| Crystal | Space group | System | Theory | Remark | Result |
|---|---|---|---|---|---|
| HfTa2Nb2N5 | I4mm | - | DFT (PBE) | - | formation energy -1.08 eV per atom |
| Li3 S4 V1 | P-43m | - | DFT (PBEsol) | - | bulk modulus 12 GPa |
| Ba2 O6 Sn1 Ti1 | P4/mmm | (001) biaxial strain, ε = +4.5% | PET-OMat-S (machine-learned potential) | - | volume 14.8 Å³ per atom |
| Ag1 Ga2 Li1 S4 | I-42m | (001) biaxial strain, ε = +2.4% | rSCAN | - | computed band gap 1.74 eV |
| PbCdTe2 | C2/m | -1.5% biaxial strain in the (001) plane | hybrid DFT (HSE06) | - | computed smallest direct gap 0.885 eV |
| titanium monosilicide | Cmmm | - | DFT (r2SCAN) | - | lowest optical phonon at the zone centre (negative if imaginary) 148.0 cm⁻¹ |
| As1 O3 Pb1 | Fm-3m | - | DFT (PBEsol) | doubtful | hole mass (harmonic mean over directions) 5.774 m_e |
| O6 Si2 Zr1 | C2 | - | DFT (PBE) | - | hole mass (harmonic mean over directions) 4.180 m_e |
| hafnium titanate | Pc | +0.5% uniaxial strain parallel to [100] | DFT (PBE) | - | volume 11.0 Å³ per atom |
| C1 N3 Ti4 | Pmmm | (001) biaxial strain, ε = +1.5% | DFT (PBEsol) | - | volume 9.6 Å³ per atom |
| vanadium dioxide(B) | C2/m | (001) biaxial strain, ε = +0.8% | PET-OMat-S (machine-learned potential) | - | energy relative to the unstrained cell 1.368 meV/atom; mean in-plane stress, positive in tension 2.150 GPa |
| Hg7 S6 Se1 | Imm2 | - | DFT-LDA | - | volume 25.2 Å³ per atom |